First-principles data

[SevenNet-l3i5 (machine-learned potential)] La2S2HF (space group P-6m2, hexagonal): formation energy from the elements = -2.35 eV atom⁻¹
[SOGGA] ordered Hg0.2Cd0.8S0.2Se0.8 (space group R3m, rhombohedral): formation energy from the elements = -0.45 eV atom⁻¹
[AM05] Sc2ZrPt3 intermetallic (space group Immm, orthorhombic) (remark: doubtful: it includes the strain energy of another functional's geometry): formation energy from the elements = -1.10 eV atom⁻¹
[DFT-HSE06] Au3Cd (space group Pm-3m) (remark: doubtful: it includes the strain energy of another functional's geometry): formation energy from the elements = -0.14 eV atom⁻¹
[DFT-PBEsol] PdO2F (space group C2221, orthorhombic): formation energy from the elements = -0.53 eV atom⁻¹
[BEEF-vdW] ordered TiW0.25Mo0.75C (space group R3m, rhombohedral): formation energy from the elements = -0.39 eV atom⁻¹
[DFT-HSE06] hafnium ruthenium nitride (Hf2RuN3) (space group I4/mmm, tetragonal): formation energy from the elements = -1.18 eV atom⁻¹
[DFT (LDA)] Al2BP3 (space group I-4m2): formation energy from the elements = -0.33 eV atom⁻¹
[PET-OMat-S (machine-learned potential)] Ca2MgBiAs (space group Cmc21): formation energy from the elements = -0.86 eV atom⁻¹
[DFT-PBEsol] cobalt chromium fluoride (CoCrF6) (space group R-3, rhombohedral) (remark: not the ground state): formation energy from the elements = -2.17 eV atom⁻¹
[DFT-HSE06] ordered Cd0.5Hg0.25Mg0.25Se (space group Pmm2, orthorhombic): formation energy from the elements = -0.81 eV atom⁻¹
[optB88-vdW] ordered In0.8Ga0.2Sb (space group Imm2, orthorhombic) (remark: doubtful: it includes the strain energy of another functional's geometry): formation energy from the elements = -0.10 eV atom⁻¹